Q: What does r2SCAN give for the (100) BiIn3Sn surface [No. 12] (thickness t = 11.4 Å) (remark: doubtful: it includes the strain energy of another functional's geometry)?
A: The γ_surf is 0.22 J m-2.

Task: estimate the PBEsol result for silver on the calcium site in pyrochlore calcium pyrotantalate (1 out of 8).
Answer: M_tot per cell 1 μ_B and max. atomic spin moment m_s 0.377 μ_B

Q: What does SevenNet-0+D3(BJ) (machine-learned potential) give for a sheet of ReTe2 [P-1] (2 layers)?
A: The cleavage energy is 0.62 J m-2.

Task: estimate the vdW-DF-C09 result for a neutral selenium monovacancy in AsCuSe [No. 62] (24-site supercell, all Δμ = 0 relative to the elemental phases).
Answer: energy of formation 2.38 eV

Task: estimate the SOGGA result for La4Pd4Sn3Zn [No. 6].
Answer: electronic DOS in a window of about ±0.4 eV centered on the Fermi energy 0.632 states/eV per atom

Task: estimate the vdW-DF2 result for titanium on the zinc site (site 4 of 4) in 8H-zinc monosulfide (1 out of 24).
Answer: M_tot per cell 1.931 μ_B and max. atomic spin moment m_s 1.435 μ_B

Q: What does PBEsol give for AsCeORu [No. 129]?
A: The volume per atom is 16.3 Å³ per atom.

Task: estimate the BEEF-vdW result for a neutral tin monovacancy (next to 3 Ge and 1 Si) in ordered Sn0.125Ge0.25Si0.625 [No. 156] (48-atom supercell).
Answer: electronic DOS in a window of about ±0.4 eV centered on the Fermi energy 0.142 states/eV per atom

Task: estimate the r2SCAN result for nickel(II) metavanadate (NiV2O6) [No. 15] (remark: doubtful: two programs disagree under PBEsol).
Answer: computed bandgap energy 2.02 eV

Task: estimate the PBEsol result for the (010) MgTe4Y2 surface [No. 12] (thickness t = 4.3 Å).
Answer: CBM depth below vacuum 3.87 eV

Q: What does PET-OMAD-S (machine-learned potential) give for gallium on the aluminum site in AlRu3SnY [No. 187] (1 out of 6)?
A: The energy of substitution is 0.15 eV.

Task: estimate the r2SCAN result for Cu substituting for V in scheelite-type YVO4 [I41/a] (1 in 4).
Answer: M_tot per cell 4 μ_B and max. atomic spin moment m_s 0.983 μ_B

Q: What does PBEsol give for Ba2O3Sr [No. 71]?
A: The bulk modulus K is 81 GPa.

Task: estimate the MACE-MPA-0 (machine-learned potential) result for Co2Pt3 [I4/mmm].
Answer: volume per atom 14.0 Å³ per atom

Task: estimate the r2SCAN+rVV10 result for a sheet of TlCdFBr2 [P21/m] (2 layers).
Answer: computed direct gap E_g,dir 3.695 eV

Task: estimate the r2SCAN result for thallium on the indium site (site 1 of 2) in BaIn2O4 [No. 11] (1 out of 8).
Answer: energy of substitution 2.63 eV